{"formula": "AlH(CH₃)I adsorbed on the (110) facet of Al₃Ta with Al as the terminating layer", "xc": "rev-vdW-DF2", "shortest aluminum-aluminum bond from adsorbate to surface [angstrom]": 2.68, "nearest-neighbour Al_ads–Ta_surf distance [angstrom]": 2.79, "nearest-neighbour H_ads–Al_surf distance [angstrom]": 1.74, "nearest-neighbour I_ads–Al_surf distance [angstrom]": 2.79, "adsorbate Al–C bond length [angstrom]": 1.98, "adsorbate C–H bond length [angstrom]": 1.10}
{"formula": "adsorbed Al(CH₃CH(CH₂)CH₃)2Br on the Al-terminated (110) surface of γ-TiAl", "xc": "rev-vdW-DF2", "remark": "some starts fell apart, so it may be short-lived", "shortest aluminum-aluminum bond from adsorbate to surface [angstrom]": 2.66, "nearest-neighbour Al_ads–Ti_surf distance [angstrom]": 2.88, "nearest-neighbour Br_ads–Al_surf distance [angstrom]": 2.51, "nearest-neighbour C_ads–Al_surf distance [angstrom]": 2.33, "adsorbate Al–Br bond length [angstrom]": 2.67, "longest aluminum-carbon bond length in the adsorbate [angstrom]": 2.16}
{"formula": "Al(CH3CH(CH2)CH3)(MeCp) adsorbed on Al/Sc-terminated Al3Sc(111)", "xc": "rev-vdW-DF2", "remark": "some starts fell apart, so it may be short-lived", "shortest aluminum-aluminum bond from adsorbate to surface [angstrom]": 2.63, "nearest-neighbour Al_ads–Sc_surf distance [angstrom]": 2.83, "nearest-neighbour C_ads–Sc_surf distance [angstrom]": 2.71, "longest aluminum-carbon bond length in the adsorbate [angstrom]": 2.08, "d_max(C-C) within the adsorbate [angstrom]": 1.54}
{"formula": "Al(C₂H₅)Cl on Al-terminated θ-CuAl₂(001)", "xc": "rev-vdW-DF2", "shortest aluminum-aluminum bond from adsorbate to surface [angstrom]": 2.61, "nearest-neighbour Cl_ads–Al_surf distance [angstrom]": 2.39, "adsorbate Al–C bond length [angstrom]": 1.98, "adsorbate C–H bond length [angstrom]": 1.10, "r(C–C) within the adsorbate [angstrom]": 1.54, "adsorbate Al–Cl bond length [angstrom]": 2.33}
{"formula": "AlH3Cl adsorbed on Al-terminated Al3Ti(110)", "xc": "rev-vdW-DF2", "remark": "some starts fell apart, so it may be short-lived", "shortest aluminum-aluminum bond from adsorbate to surface [angstrom]": 2.58, "nearest-neighbour Al_ads–Ti_surf distance [angstrom]": 2.72, "nearest-neighbour H_ads–Al_surf distance [angstrom]": 1.76, "nearest-neighbour H_ads–Ti_surf distance [angstrom]": 1.86, "adsorbate Al–Cl bond length [angstrom]": 2.14, "longest aluminum-hydrogen bond length in the adsorbate [angstrom]": 1.95}